- Sr3CrN3(0001) surface (P6_3/m, No. 176), no spin: r2SCAN ionization potential (IP) 2.48 eV
- PbLaSe3(100) surface (P2_1/c, No. 14): r2SCAN+rVV10 ionization potential (IP) 4.82 eV
- Bi3InO7(130) surface (C222_1, No. 20): r2SCAN ionization potential (IP) 4.98 eV
- Zn2SeS(102) surface (I-42d, No. 122): r2SCAN ionization potential (IP) 6.12 eV